crystal, symmetry, functional, remark, result, measured
Mg2Pb, Fm-3m, HSE06+D3, -, calculated minimum direct band gap 1.00 eV, -
NaCl-type ytterbium monosulfide, -, r²SCAN, without LO-TO splitting, maximum zone-center phonon frequency (no LO-TO splitting) 226 cm^-1, zone-centre TO phonon = 199 cm⁻¹ (IR)